Simulation summary

α-cristobalite SiO2(101) with a single-silanol density of 4.9 nm⁻², band of the bend of OH bonded to Ru and Si (one mode per cell) at the reacting site before the step O-Ru(C5H5)* + H2O → O-Ru(OH)* + CpH (earlier: RuCp2 binds at O-H and loses Cp as CpH), in-plane cell area of 1.6 nm² | DFT (PBEsol) (remark: such values missed their lab check in r2SCAN+rVV10) | harmonic wavenumber 939 cm-1